When nitrogen on the oxygen site near the interface of a-Al2O3 on a-InGa3Zn2O8 (layer: amorphous Al2O3, distance from interface 1: 1.8 Å, bonded atoms: 2 Al + 1 Ga) is calculated with HSE06 (remark: one site in one model; includes a wider rearrangement of the stack; this method missed its lab check), the Fermi level above the amorphous InGa3Zn2O8 VBM at which charge states +2 and +1 have equal formation energy is 1.83 eV, the E_CBM(a-InGa3Zn2O8) − ε(+2/+1) is 1.03 eV, the Fermi level above the amorphous Al2O3 VBM at which charge states +2 and +1 have equal formation energy is 1.54 eV and the E_CBM(a-Al2O3) − ε(+2/+1) is 3.90 eV. We ran HISS on O interstitial near the amorphous HfO2/amorphous InGa3Zn2O8 interface (0.1 Å into amorphous HfO2 from interface 2, bonded to 1 Hf + 2 O at charge +2 and to 2 Hf + 1 In at charge -2) (remark: one site in one model; a metastable level in HSE06; not converged with the cell's size; the same calculation in HSE06 missed its lab check) and found that its Fermi level above the amorphous InGa3Zn2O8 VBM at which charge states -1 and -2 have equal formation energy is 1.90 eV.